AlB5P6 (Amm2)
functional: LDA
electronic density of states near the Fermi level (within about 0.4 eV): 0.064 states/eV per atom

BrCu2P (P3m1)
functional: PBEsol+D3
remark: doubtful: the k-mesh, or the interpolation on it, may be too coarse
electronic density of states near the Fermi level (within about 0.4 eV): 0.420 states/eV per atom

Ag2AuCuIn12 (Pmm2), at 2 GPa
functional: PBEsol
electronic density of states near the Fermi level (within about 0.4 eV): 0.341 states/eV per atom

Ag3KSe2 (C2/m), +2.4% biaxial strain in the (010) plane, other dimensions held
functional: PBEsol
remark: doubtful
electronic density of states near the Fermi level (within about 0.4 eV): 0.057 states/eV per atom

NbW3S2Se6 (P3m1), +3.6% biaxial strain in the (0001) plane
functional: r2SCAN+D3(BJ)
electronic density of states near the Fermi level (within about 0.4 eV): 0.217 states/eV per atom
E(ε) − E(0): 38.28 meV per atom
avg. in-plane stress (+ = tension): 7.977 GPa

calcium copper ruthenate (Im-3)
functional: SCAN
electronic density of states near the Fermi level (within about 0.4 eV): 0.748 states/eV per atom
spin polarization near EF: 16.75 %
largest atomic spin magnetic moment: 0.186 Bohr magnetons

ZrPtSi (P4222)
functional: PBE
electronic density of states near the Fermi level (within about 0.4 eV): 0.662 states/eV per atom

HfSi8TiV2 (Cm), +0.5% biaxial strain in the (001) plane
functional: LDA
electronic density of states near the Fermi level (within about 0.4 eV): 0.481 states/eV per atom

IrRh2Co9 (P-62m), +2.25% biaxial strain in the (0001) plane
functional: PBE
remark: doubtful: the average over energy may be far from the value at the Fermi level itself, and can even change the other way
electronic density of states near the Fermi level (within about 0.4 eV): 1.172 states/eV per atom

Sn4S3Se4Te (P3m1), on the lattice of W4S3Se4Te
functional: optB88-vdW
electronic density of states near the Fermi level (within about 0.4 eV): 0.572 states/eV per atom

AuMn2Zn (P4/mmm)
functional: PBEsol
electronic density of states near the Fermi level (within about 0.4 eV): 0.609 states/eV per atom
largest atomic spin magnetic moment: 3.489 Bohr magnetons

C2NbSi (P3m1), -2% biaxial strain in the (0001) plane
functional: PBE
remark: doubtful: the average over energy may be far from the value at the Fermi level itself, and can even change the other way
electronic density of states near the Fermi level (within about 0.4 eV): 0.340 states/eV per atom

In2Al4N5Sb (P3m1), at 2 GPa
functional: PBE
electronic density of states near the Fermi level (within about 0.4 eV): 0.111 states/eV per atom

AlGe2SbTe5 (P3m1), P3m1 order with 30% unlike pairs
functional: LDA
electronic density of states near the Fermi level (within about 0.4 eV): 0.187 states/eV per atom

Ba3NbO9SnZr (Amm2)
functional: TPSS
remark: doubtful
electronic density of states near the Fermi level (within about 0.4 eV): 0.208 states/eV per atom

Co7Ge6Zr4 (Im-3m), +3.6% biaxial strain in the (111) plane
functional: r2SCAN
electronic density of states near the Fermi level (within about 0.4 eV): 0.529 states/eV per atom

L10 FePd, spins alternating (110) planes
functional: PBEsol
remark: doubtful
electronic density of states near the Fermi level (within about 0.4 eV): 1.649 states/eV per atom

Co3NiSi8 (Pm-3m), -1% uniaxial strain along [110]
functional: r2SCAN
electronic density of states near the Fermi level (within about 0.4 eV): 0.276 states/eV per atom
E(ε) − E(0): 0.723 meV per atom
uniaxial stress σ (positive in tension): -1.962 GPa

MoReS8W2 (Imm2)
functional: LDA
electronic density of states near the Fermi level (within about 0.4 eV): 0.233 states/eV per atom

Mn2OS (R-3m), no spin
functional: r2SCAN
electronic density of states near the Fermi level (within about 0.4 eV): 1.044 states/eV per atom

BaPtP (P213), -3% uniaxial strain along [111]
functional: PBEsol
electronic density of states near the Fermi level (within about 0.4 eV): 0.405 states/eV per atom
E(ε) − E(0): 7.054 meV per atom
uniaxial stress σ (positive in tension): -3.151 GPa

Cd3S2Se (P2/m), -2.4% biaxial strain in the (001) plane, other dimensions held
functional: PBE+rVV10L
electronic density of states near the Fermi level (within about 0.4 eV): 0.092 states/eV per atom

Ni2PdPtSi4 (Pm), -1.2% biaxial strain in the (100) plane
functional: PBE
electronic density of states near the Fermi level (within about 0.4 eV): 0.269 states/eV per atom

MoRu2Si2Ti (Pmc21)
functional: PBE
electronic density of states near the Fermi level (within about 0.4 eV): 0.724 states/eV per atom

Nb3O8W (Cmmm)
functional: optB88-vdW
electronic density of states near the Fermi level (within about 0.4 eV): 0.458 states/eV per atom

Co4NiSi10 (R-3m)
functional: SCAN
electronic density of states near the Fermi level (within about 0.4 eV): 0.276 states/eV per atom

Co6MgSn6 (P6/mmm)
functional: PBEsol
electronic density of states near the Fermi level (within about 0.4 eV): 0.791 states/eV per atom

MoO4Se (P2/m), at 5 GPa
functional: LDA
electronic density of states near the Fermi level (within about 0.4 eV): 0.452 states/eV per atom
largest atomic spin magnetic moment: 0.914 Bohr magnetons

CuLaO4Sr (Cmmm)
functional: PBEsol
electronic density of states near the Fermi level (within about 0.4 eV): 0.255 states/eV per atom

InPd5 (Pmm2), on the lattice of Ag5In
functional: PBEsol
remark: doubtful
electronic density of states near the Fermi level (within about 0.4 eV): 1.145 states/eV per atom

rutile vanadium(IV) oxide, spins alternating (101) planes
functional: WC
electronic density of states near the Fermi level (within about 0.4 eV): 0.752 states/eV per atom
largest atomic spin magnetic moment: 0.392 Bohr magnetons
ΔE with respect to the FM-initialized state: 75.80 meV per V atom

gallium(II) oxide (R3m)
functional: PBE
electronic density of states near the Fermi level (within about 0.4 eV): 0.341 states/eV per atom